| formula | space group | functional | formation energy [eV/atom] |
|---|---|---|---|
| CrZnP2O7 | P-1 | r2SCAN+U | -2.29 |
| RuMg2Li3O6 | C2/m | r²SCAN | -2.20 |
| IrRhSrP2 | P3_221 | r²SCAN | -1.08 |
| Pu2PdK3O9 | P-3m1 | r²SCAN | -2.14 |
| Zn6Ir | Cmmm | r²SCAN | -0.19 |
| tetragonal antiperovskite Li2OHCl | - | r2SCAN+rVV10 | -1.85 |
| La6ScIn | P4/mmm | r²SCAN | -0.15 |
| Zn4Au4Ag5 | I4/m | r²SCAN | -0.10 |
| Na2LaPuO6 | P21/c | r²SCAN | -2.64 |
| WMn2B4 | Immm | r²SCAN | -0.39 |
| SnCu6Sc12 | Im-3 | r²SCAN | -0.25 |
| BiSn2Pd8 | Immm | r²SCAN | -0.39 |
| LaNaTe2O8 | I-4 | r²SCAN | -1.77 |
| Na4KI5 | Immm | r2SCAN+rVV10 | -1.50 |
| AgPd7 | Fm-3m | r²SCAN | -0.02 |
| Pt2CsS3 | R-3m | r2SCAN+rVV10 | -0.82 |
| In4AgPd3Ba2 | P-4m2 | r²SCAN | -0.60 |
| Sn2InNa2Cl7 | Imm2 | r2SCAN+rVV10 | -1.43 |
| Pd4NbGe | C2/c | r²SCAN | -0.39 |
| AuPdCa2 | P2_1/m | r²SCAN | -0.79 |
| AuCu4Mg | F-43m | r²SCAN | -0.14 |
| CuYPH | P4/nmm | r²SCAN | -0.95 |
| NpKRb2F6 | P2_1/c | r2SCAN+U | -3.40 |
| TbMn6Ge6 | P6/mmm | r²SCAN | -0.29 |
| Sn2AlAu8 | C2/m | r²SCAN | -0.08 |
| U2SrBa3O9 | C2 | r2SCAN+U | -3.43 |
| RhRu2HfB | P4/mmm | r²SCAN | -0.63 |
| C12H11CdCl2N5O3 | P-1 | r2SCAN+rVV10 | -0.20 |
| CeTl2S2Br2 | I4/mmm | r2SCAN+rVV10 | -1.31 |
| Zn4AuCu | C2/m | r²SCAN | -0.11 |
| Sc3DyNa4Te8 | R-3m | r2SCAN+rVV10 | -1.44 |
| RbKZnH4 | Cmcm | r²SCAN | -0.30 |